1. KSn2Br5 [No. 140], neutral Br vacancy (4-fold site), supercell of 32 atoms: DFT-PBE average outward displacement of the defect's nearest neighbors 0.177 Å, maximum atomic displacement in the host lattice 0.749 Å
2. Si7C [No. 8], neutral Si vacancy (site 3 of 7), supercell of 32 atoms: DFT-PBEsol (remark: doubtful: the result may have an error that comes from the set-up or the analysis) average outward displacement of the defect's nearest neighbors 0.539 Å
3. Si3GeSn2 [P3m1], neutral Sn-on-Ge antisite, 24-atom cell: DFT-PBEsol average outward displacement of the defect's nearest neighbors 0.117 Å, maximum atomic displacement in the host lattice 0.154 Å
4. α-Si3N4 [P31c], neutral N vacancy (site 4 of 4), 28-atom cell: DFT-PBE average outward displacement of the defect's nearest neighbors -0.077 Å, maximum atomic displacement in the host lattice 0.077 Å
5. MgZn2O3 [No. 119], neutral Zn vacancy, supercell of 30 atoms: DFT-PBEsol average outward displacement of the defect's nearest neighbors 0.227 Å, maximum atomic displacement in the host lattice 0.260 Å
6. SnGe7 [Pmm2], neutral Sn vacancy, 32-atom cell: DFT-PBE average outward displacement of the defect's nearest neighbors -0.427 Å, maximum atomic displacement in the host lattice 0.579 Å
7. In3Ga4As3Sb4 [No. 8], neutral In-on-As antisite defect (next to 4 Ga), supercell of 42 atoms: DFT-PBE average outward displacement of the defect's nearest neighbors 0.106 Å, maximum atomic displacement in the host lattice 0.157 Å
8. cadmium(II) oxide [No. 225], neutral O vacancy, supercell of 32 atoms: DFT-r2SCAN average outward displacement of the defect's nearest neighbors -0.022 Å, maximum atomic displacement in the host lattice 0.022 Å
9. TaMoSe2Te2 [No. 156], neutral Te-on-Se antisite defect (next to 3 Mo), supercell of 24 atoms: r2SCAN+rVV10 average outward displacement of the defect's nearest neighbors 0.054 Å, maximum atomic displacement in the host lattice 0.113 Å
10. Ge2Si [No. 156], neutral Si vacancy (site 1 of 2), supercell of 24 atoms: DFT-PBE average outward displacement of the defect's nearest neighbors -0.127 Å, maximum atomic displacement in the host lattice 0.499 Å
11. CsLiBr2 [No. 129], neutral Br vacancy (6-fold site), supercell of 32 atoms: DFT-PBE average outward displacement of the defect's nearest neighbors -0.003 Å, maximum atomic displacement in the host lattice 0.024 Å
12. Li3In [No. 139], neutral Li vacancy (site 2 of 2), supercell of 32 atoms: DFT-r2SCAN average outward displacement of the defect's nearest neighbors -0.040 Å, maximum atomic displacement in the host lattice 0.076 Å
13. TaNbN [No. 157], neutral N vacancy (site 2 of 2), supercell of 27 atoms: DFT-r2SCAN average outward displacement of the defect's nearest neighbors 0.012 Å, maximum atomic displacement in the host lattice 0.040 Å
14. KBe2BO3F2 [R32], neutral K vacancy, 36-atom cell: DFT-r2SCAN average outward displacement of the defect's nearest neighbors 0.167 Å, maximum atomic displacement in the host lattice 0.175 Å
15. silicon dioxide [No. 8], neutral O vacancy (site 13 of 14), supercell of 36 atoms: DFT-PBE average outward displacement of the defect's nearest neighbors -0.296 Å, maximum atomic displacement in the host lattice 0.303 Å
16. SrCuSb [No. 194], neutral Sr vacancy, supercell of 24 atoms: DFT-r2SCAN average outward displacement of the defect's nearest neighbors -0.020 Å, maximum atomic displacement in the host lattice 0.068 Å
17. TaSiAs [No. 129], neutral As vacancy, +1% biaxial strain in the (001) plane, 24-atom supercell: DFT-PBEsol average outward displacement of the defect's nearest neighbors -0.007 Å, maximum atomic displacement in the host lattice 0.052 Å
18. Ti2NbTa2C5 [No. 8], neutral Ti-on-Ta antisite defect (site 1 of 2), supercell of 30 atoms: DFT-PBE average outward displacement of the defect's nearest neighbors -0.014 Å, maximum atomic displacement in the host lattice 0.019 Å
19. Na4SnO3 [P1], neutral O vacancy (site 2 of 3), 32-atom cell: DFT-PBEsol average outward displacement of the defect's nearest neighbors 0.086 Å, maximum atomic displacement in the host lattice 0.206 Å
20. Al4BAs5 [No. 160], neutral Al vacancy (site 3 of 4), supercell of 40 atoms: DFT-PBE average outward displacement of the defect's nearest neighbors -0.115 Å, maximum atomic displacement in the host lattice 0.324 Å
21. NbWMo2Se8 [No. 25], neutral Mo vacancy (site 1 of 2), supercell of 24 atoms: r2SCAN+D3(BJ) average outward displacement of the defect's nearest neighbors -0.005 Å, maximum atomic displacement in the host lattice 0.070 Å
22. C15 CaAl2, neutral Ca vacancy, supercell of 24 atoms: DFT-r2SCAN average outward displacement of the defect's nearest neighbors -0.015 Å, maximum atomic displacement in the host lattice 0.201 Å
23. LiAuCuIn [No. 216], neutral Au-on-In antisite defect, supercell of 32 atoms: DFT-PBEsol average outward displacement of the defect's nearest neighbors -0.080 Å, maximum atomic displacement in the host lattice 0.132 Å
24. Si3CGe2 [No. 156], neutral Ge vacancy (site 1 of 2), supercell of 24 atoms: DFT (LDA) average outward displacement of the defect's nearest neighbors -0.464 Å, maximum atomic displacement in the host lattice 0.489 Å